Computed values

HSE06//r2SCAN+rVV10 predicts that the (10$\bar{1}$0) face of beta-Si$_{3}$N$_{4}$, initially pristine, after chlorine adsorption to a coverage of 1.5 atoms per nm² (surface area of 1.32 nm² per cell) (remark: a rebuilt layer, which a real surface needn't reach) has a VBM of the upper half of the slab vs. vacuum of -6.62 eV and a LUMO energy of the top half of the slab with respect to the vacuum level of -4.81 eV.

r2SCAN+rVV10 gives bare HfO$_{2}$(001) (monoclinic, rearranged, 2.8 O replaced per nm², 2 Br added per O removed) (surface area of 1.05 nm² per cell) (remark: a rebuilt layer, which a real surface needn't reach) a VBM of the upper half of the slab vs. vacuum of -7.50 eV and a LUMO energy of the top half of the slab with respect to the vacuum level of -3.51 eV.

HSE06//r2SCAN+rVV10 predicts that a reorganized amorphous Al$_{2}$O$_{3}$ surface with OH termination after HF adsorption to a coverage of 1.8 nm⁻² (surface area of 1.11 nm² per cell) (remark: a rebuilt layer, which a real surface needn't reach; one patch of a glass that a learned potential made) has a VBM of the upper half of the slab vs. vacuum of -6.70 eV and a LUMO energy of the top half of the slab with respect to the vacuum level of -1.48 eV.